Simulation summary

## stannite Cu2ZnSiTe4 (space group I-42m), B substituting for Si, 1 in 4
r2SCAN results
lattice constant a: 5.919 Å
lattice constant c: 11.84 Å
mean distance from the doped site to its 4 nearest neighbours: 2.328 Å
change in volume per atom: -2.480 %

## chalcopyrite CuAlTe2
PBEsol results
shear modulus (Hill average): 25.50 GPa
Young's modulus (Hill average): 66.71 GPa
elastic constant C11: 80.12 GPa
elastic constant C12: 46.50 GPa
elastic constant C13: 47.25 GPa
elastic constant C33: 79.64 GPa

## Cd3Hg2Zn3S8 (space group P3m1), neutral zinc-on-mercury antisite (Zn(Hg)) (site 2 of 2), 48-atom cell
BEEF-vdW results
calculated widest gap near the Fermi level: 0.828 eV
calculated gap between filled and empty levels: 0.828 eV

## Pd9GaSn2 (space group P4/mmm)
PET-MAD-S 1.6 (machine-learned potential) results
bulk modulus: 143 GPa

## Co2Zn2Ga (space group P4/mbm), (100) surface, 8.8 Å film
PBEsol results
work function: 4.39 eV

## V2Mo13 (space group P-1)
PET-OMAD-S (machine-learned potential) results
bulk modulus: 249 GPa

## WGeAs (space group C2/m), (010) surface, 9.8 Å film
r2SCAN results
work function: 4.91 eV

## Ag4CuNi4 (space group C2/m)
EAM (force field) results
volume: 14.3 Å³ per atom

## Ti2MoAl3 (space group Cmmm), (100) surface, 4.1 Å film
HSE12 results
remark: doubtful: it includes the strain energy of another functional's geometry
surface energy: 1.79 J/m²

## Sc2In2GaN5 (space group R3m)
PBEsol results
energy of formation: -0.79 eV per atom

## TlSbO4 (space group Cmmm), (010) surface, 10.8 Å film
HSEsol results
calculated smallest direct gap: 1.641 eV

## YRh2Ga2 (space group P4/nmm), (100) surface, 4.2 Å film
PET-OMAD-S (machine-learned potential) results
surface energy: 1.32 J/m²